When the elementary step SiH<sub>3</sub>CH<sub>3</sub>* → SiH<sub>2</sub>CH<sub>3</sub>* + H* on the Pt-precovered (17.7 per nm²) Si-terminated PtSi(011) surface, axes b < a < c (in-plane cell area 1.58 nm²) is calculated with rev-vdW-DF2 (remark: this method missed its lab check on clean surfaces' barriers; an adsorbed state may be short-lived; no saddle was found on the path), the height of the proposed path's energy maximum above the individually adsorbed products is 1.15 eV.